Computed values

compound; space group; system; theory; density of states within about 0.4 eV of the Fermi level [states/eV per atom]
Ti2NiB2; P4/mbm; substitutional Cu impurity at the Ni site, 1 out of 8; HSE06 hybrid DFT; 0.385
W7Mo; R-3m; neutral N interstitial defect, simulation box of 32 atoms; MS0; 0.523